First-principles data

| Crystal | Symmetry | System | Functional | Result |
|---|---|---|---|---|
| Cs2AlGaC4O12 | P-1 | - | OFR2 | CBM effective mass 1.28 m0 |
| strontium diiodide | R-3m | sheet, 2 layers | mBEEF | calculated min. direct gap 5.282 eV |